B3LYP-D4/C-PCM with no outer waters predicts that [In(C3H4N2)(OH)(H2O)4]²⁺(aq) (octahedral, singlet, ligand bound by 1 ring N, protonated at ring N; ligand, in any protonation state: pyrazole) has a distance from the most positive H to its bonded O atom of 0.973 Å, a vibrational zero-point energy of 481.7 kJ mol⁻¹ and a CN of In of 6.

r2SCAN with semicore states predicts that an O atom (bonded to 1 In, 1 Ga and 1 Zn at 1.85 to 2.11 Å) in InGaZnO4 in a low-density amorphous state at 5.24 g/cm³ (pristine, quenched model 2) (remark: such values missed their lab check; a learned potential made the glass) has an electric quadrupole coupling constant C_Q of the O-17 nucleus of 6.47 MHz.

optB88-vdW//rev-vdW-DF2 predicts that the surface reaction SiH4* + Cl* → SiH3* + HCl* on the Si-terminated NiSi2(111) surface (remark: not checked against measurements) has an energy of reaction with all species adsorbed separately of 0.73 eV.

B3LYP-D4/C-PCM predicts that the intermediate in the aqueous oxidation of the Si-Si bond of Si(OH)-Si at a corner of a ten-atom cage cut from silicon and capped with H, as on a (111) face (a cluster model of silicon) by HO2⁻ (3 further explicit waters, etchant at 1 mol/L, multistep oxidation; at this point: adduct) has a Si-Si bond distance (bond to the leaving group) of 2.363 Å.

DFT-HSE06 gives H(O) in α-Al2O3 (remark: the carriers may be the host's own; the host's gap may be too narrow; this method missed its lab check) an E(+/-) - E_VBM of 6.98 eV and an E_CBM - E(+/-) of 1.13 eV.

DFT-r2SCAN predicts that an O atom (neighbours Zn at 1.99 Å (which has 4 O), In at 2.16 Å (5 O), In at 2.17 Å (6 O), In at 2.46 Å (3 O); 2.4 Å from the defect) at an O vacancy (charge 0; the missing O was bonded to 3 In and 1 Ga; nearest metals In at 1.4 Å, Ga at 2.1 Å, In at 2.3 Å, In at 2.6 Å and Zn at 3.3 Å) in a-InGaZnO (In:Ga:Zn = 3:2:1) (remark: not checked against measurements; a learned potential made the glass; it may ionize in a larger cell; with the core hole its sign may differ) has a ΔEB(O 1s, initial state) with respect to the pristine-film O average of 0.51 eV and an initial-state ΔBE(O 1s) vs. the same atom without the defect of 0.80 eV.

B3LYP-D4/C-PCM with no outer waters predicts that the water-solvated [NbO(C6H5O2)(OH)2(H2O)] complex (distorted octahedral, singlet, ligand bound by 1 phenolic O and 1 phenolic OH, protonated at coordinated phenolic O; ligand, in any protonation state: catecholate) has a highest normal-mode frequency (harmonic) of 3821 cm^-1.

r2SCAN on r2SCAN+rVV10 geometries predicts that a surface O atom (bonded to 3 Hf; 3.9 Å below the adsorbate-free surface's top heavy atom) beside intact adsorbed Si(OEt)4 on a-HfO2 (6.7 OH/nm²) (adsorbate coverage of 0.84 per nm²) (remark: one small patch, and a learned potential made the glass; a bond of the surface opens) has a ground-state Bader charge of O of -1.25 e and a Bader charge on O in the core-hole state, including the charge of the hole of -0.77 e.

PBE0-D3(BJ)//ωB97X-D3(BJ) gives the gas-phase ion-pair formation e⁻ + InMe(OEt) → InMe⁺ + OEt⁻ + e⁻ (remark: not checked against measurements) a minimum energy thermochemically required for the reaction at 0 K of 7.57 eV.

r2SCAN on r2SCAN+rVV10 geometries gives a surface N atom (bonded to 2 H and Al; accepting 3 H bonds from N, donating 2 H bonds to N; level with the surface's top heavy atom; one of 9 alike) of AlN(0001) with its top Al layer fully capped by NH2 and NH3 in a 3:1 ratio (remark: the slab has an unscreened polarization field) a ground-state Bader charge of N of -1.57 e, a Bader charge on N in the core-hole state, including the charge of the hole of -1.40 e and a full span of initial-state N 1s XPS shifts within the set of like atoms (highest − lowest) of 0.24 eV.

HSE06-D3(BJ)//r2SCAN+rVV10 gives the reaction [C4H12NSi]* + Mo(C6H6)2 → [C4H12NSi]Mo(C6H6)* + C6H6 at a full inhibitor layer of bis(dimethylamino)dimethylsilane (bound by SiMe2(NMe2)2 + H* → SiC4H12N* + C2H7N; 2.1 per nm²), less one molecule per cell, on a-SiO2 (4.1 OH/nm²) (surface cell area 1.45 nm²) (remark: not checked against measurements; a structure isn't fully relaxed; one patch of a glass that a learned potential made; the reference layer relaxed to a lower form; the slab has a lower form) a final-state energy with products adsorbed, relative to reactants at infinite separation of 1.28 eV and a reaction energy from the separated reactants to the separated products of 1.87 eV.

CCSD(T)//ωB97X-D3(BJ) gives the AsF + O⁺ + 2e⁻ channel in the electron ionization of gas-phase AsOF (remark: not checked against measurements) a minimum energy thermochemically required for the reaction at 0 K of 19.07 eV.

r2SCAN+rVV10 predicts that one W atom on free-standing monolayer 1H-WS2 with one S vacancy in the upper face (at the transition state for passing through) has a sheet distortion energy (E_dist) of 7.56 eV.

rev-vdW-DF2 gives the splitting of surface-bound SiH into adsorbed hydrogen and silicon atoms on Cu(111) (remark: this method missed its lab check) an activation barrier relative to the adsorbed reactant of 0.45 eV.

DFT-r2SCAN gives glide on (111) with slip vector 1/2[1-10] in Si in No. 227 (on the shuffle plane) (remark: not checked against measurements) a γ_usf with in-plane atomic positions held fixed and relaxation along the plane normal of 1842 mJ/m², a normalised shear displacement at the peak of the γ-line, out-of-plane relaxation only of 0.5 and an ideal shear strength (atoms relaxed only normal to the slip plane) of 16.52 GPa.

r2SCAN-D4//ωB97X-D3(BJ) predicts that the Mn(CO)2 + Cl⁺ + 2e⁻ channel in the electron ionization of gas-phase MnCl(CO)2 (remark: not checked against measurements) has a minimum energy thermochemically required for the reaction at 0 K of 16.83 eV.

LC-ωPBE-D3(BJ)/SMD//B3LYP-D4 gives Ga–Sb bond cleavage in GaCl2(H2O)-SbH2 (a cluster model of GaSb) by HBr in aqueous solution (route starting with metal binding of the new group, in 1 M pre-associated etchant with 3 extra explicit solvent waters) (remark: this method missed its lab check; the change with temperature is unreliable; the metal has fewer neighbors than in many solids, so may react far more easily than its film; the metal may hold too few waters; ωB97M-V's barriers on metals are below measured ones) a log10 of the Eyring rate constant per bond (s⁻¹) at 80 °C and 1 M preassociated etchant of 3.9.

DFT-r2SCAN gives an O atom (bonded to 2 In and 2 Zn; 3.08 Å from the defect) at an O vacancy holding one H (charge +1; as H on metal; the missing O was bonded to 2 In, 1 Ga and 1 Zn; nearest metals In at 2.0 Å, In at 2.2 Å, Zn at 2.5 Å, Ga at 2.8 Å and Zn at 3.6 Å) in a-InGaZnO (In:Ga:Zn = 5:1:3) (remark: not checked against measurements; a learned potential made the glass; the structure isn't a minimum in HSE06; without the cell's charged background, about 0.2 eV higher per unit of positive charge; with the core hole its sign may differ) a ΔEB(O 1s, initial state) with respect to the pristine-film O average of -0.14 eV and an initial-state ΔBE(O 1s) vs. the same atom without the defect of 0.03 eV.

DFT-r2SCAN gives interstitial N in Ru in P63/mmc (most stable site, N next to 6 Ru) an energy quantum of the softest of the three localised nitrogen vibrations with the host held fixed of 52 meV, an energy quantum of the second-highest of the three localised nitrogen vibrations with the host held fixed of 68 meV and a highest N vibrational frequency ħω in the rigid-lattice approximation of 68 meV.

transition-state theory on RPBE//r2SCAN+rVV10 gives the etch step HF(g) → F (on 1 Al) + H (on 1 Al and 2 Ru) (HF breaking its H-F bond) on bare RuAl(110) (1.00 nm² cell) (remark: not checked against measurements; its electronic state is in doubt; r2SCAN+rVV10's magnetism here may be an artefact) a log10 of the gas-surface reaction rate per open site in s⁻¹ at 1 Torr and 250 °C, gas phase as the initial state of 1.3 and a log10 of the gas-surface reaction rate per open site in s⁻¹ at 1 Torr and 600 °C, gas phase as the initial state of 2.2.

DFT-PBEsol gives Si(i) in TiSi2 in No. 63 (remark: not checked against measurements) an E_f,eff (300 °C, stoichiometric composition) of 4.37 eV.

r2SCAN+rVV10 gives a shorted capacitor of polar (Pca21) ZrO2 (001) between LaO-ended LaNiO3(001) electrodes (8 cation planes thick, cubic perovskite LaNiO3 strained to fit the film, abrupt single-domain model, polarization counted from cubic fluorite, planes counted from the interface that the polarization points away from) (remark: not checked against measurements; the electrode is strained by up to 5.7%; an electrode reconstructed) a N(EF) in cation plane 1 of 0.0044 per eV per cation, a N(EF) in cation plane 2 of 0.00031 per eV per cation, a N(EF) in cation plane 3 of 1.5e-05 per eV per cation, a N(EF) in cation plane 4 of 1.2e-06 per eV per cation, a N(EF) in cation plane 5 of 4.3e-07 per eV per cation and a N(EF) in cation plane 6 of 3.7e-06 per eV per cation.

detailed balance with unit sticking on r2SCAN+rVV10//rev-vdW-DF2 predicts that SiHBr3 on the (110) surface of tungsten (remark: the same calculation in rev-vdW-DF2 missed its lab check on binding energies; some starts fell apart, so it may be short-lived) has a log10 of the thermal desorption rate constant k_des in s⁻¹ at 200 °C of 5.9, a log10 of the thermal desorption rate constant k_des in s⁻¹ at 300 °C of 7.7 and a log10 of the thermal desorption rate constant k_des in s⁻¹ at 400 °C of 9.0.

r2SCAN+rVV10 gives wz-AlN with Zr and compensating vacancies on 6.25% and 2.08% of the cation lattice sites, respectively ((0001) film, equibiaxial strain +3%, one SQS realization (Al44Zr3N48), single polarization domain) (remark: not checked against measurements) an elastic stiffness constant C11 of 323 GPa, an elastic stiffness constant C12 of 106 GPa, an elastic stiffness constant C13 of 111 GPa, an elastic stiffness constant C33 of 234 GPa and an elastic stiffness constant C44 of 126 GPa.

binary-encounter-Bethe (BEB) theory on Hartree-Fock orbitals with an ωB97M-V threshold gives gaseous MoCp2H2 (name: bis(cyclopentadienyl)dihydridomolybdenum) (remark: not checked against measurements; Hartree-Fock's electronic state may differ from DFT's) a total cross section for ionization by electron impact at 8 eV of 0.514 Å², a total cross section for ionization by electron impact at 10 eV of 1.28 Å², a total cross section for ionization by electron impact at 12 eV of 3.28 Å², a total cross section for ionization by electron impact at 15 eV of 6.34 Å², a total cross section for ionization by electron impact at 20 eV of 12.1 Å² and a total cross section for ionization by electron impact at 30 eV of 20.5 Å².

B2GP-PLYP-D3(BJ)//ωB97X-D3(BJ) predicts that the gas-phase dissociative electron attachment e⁻ + SiH(NMe2) → Si(NMe2) + H⁻ (remark: not checked against measurements) has a minimum energy thermochemically required for the reaction at 0 K of 2.61 eV.

r2SCAN+rVV10 predicts that C-for-Se substitution in suspended single-layer GeSe with puckered (phosphorene-like) structure (remark: the carrier is lower when delocalised; such values missed their lab check) has an E(+/0) - E_VBM of -0.68 eV, an E_CBM - E(+/0) of 2.29 eV and a defect level ε(+1/0) with respect to the vacuum level of -5.67 eV.

r2SCAN+rVV10//rev-vdW-DF2 predicts that loss of one H atom from adsorbed SiHI2 to the surface, forming SiI2* and H*, on Si-terminated NbSi2(10-12) (remark: not checked against measurements; the surface itself rearranges) has an energy of reaction with all species adsorbed separately of -0.60 eV.

DFT-r2SCAN gives an In atom (with a share of the trapped electrons; neighbours O at 2.08, 2.16 and 2.20 Å; nearest metal Zn at 2.57 Å; 4.0 Å from the defect) at interstitial H (charge -1; as a hydroxyl; nearest metals Zn at 2.2 Å, Zn at 2.3 Å, Zn at 2.4 Å, Zn at 2.6 Å and In at 2.8 Å) in indium zinc oxide (amorphous, 1 In per 3 Zn) (remark: a learned potential made the glass; it may ionize in a larger cell; metals trap two of the electrons, and in HSE06 such forms are almost never as stable as charge +1) a number of s electrons gained within the atom's sphere on introducing the defect of 0.21.

PBEsol + dilute-defect thermodynamics gives Mo3Al in No. 223 (0.2 at.% Al-rich) (remark: the same calculation in r2SCAN missed its lab check on diffusion in compounds; a lower path may exist) an effective activation energy for divacancy-mediated diffusion at 300 °C (formation + migration) of 8.68 eV.

PBE0-D3(BJ)//ωB97X-D3(BJ) gives the gas-phase protolysis RhCp(CO)2 + HI → RhI(CO)2 + CpH (remark: the same calculation in ωB97M-V missed its lab check on activation energies) an activation enthalpy ΔH‡ at 298 K for the singlet pathway from isolated reactants of 72.4 kJ mol⁻¹.

r2SCAN ΔSCF on HSE06 geometries gives the mean line of the regular Zr atoms inside the orthorhombic Hf0.5Zr0.5O2 in a stack of orthorhombic Hf0.5Zr0.5O2(100) on amorphous Al2O3 (remark: one small model of the interface; the alloy is an ordered stand-in) a difference of the Zr 3d binding energy from that of gaseous ZrF4 (the solid's counted from the valence band maximum of orthorhombic Hf0.5Zr0.5O2, and the gas's from the vacuum level) of -11.12 eV.